Simulation summary

Task: estimate the PBE result for PtCoGeSi (space group No. 6) (+0.75% biaxial strain parallel to (001)).
Answer: longest Ge bond length in the first coordination shell 2.866 angstrom and strain perpendicular to the (001) plane -0.730 %

Task: estimate the PBE result for SnZn2GeO6 (space group No. 12) (-1% [001] uniaxial strain).
Answer: electron effective mass m* 0.22 m_e

Q: What does PET-OMat-S (machine-learned potential) give for gallium(III) phosphide (space group No. 205)?
A: The G_VRH is 57.51 GPa, the modulus of elasticity (Hill average) is 135.8 GPa, the elastic modulus C11 is 142.4 GPa, the elastic modulus C12 is 35.08 GPa and the elastic modulus C44 is 60.24 GPa.
In experiments on GaP (F-43m), the shear modulus is 56.5 GPa and the Young's modulus is 140 GPa.

Task: estimate the PBEsol result for Tl6SiGeF14 (space group Cmmm) (at 1.5 GPa).
Answer: electron effective mass m* 0.48 m_e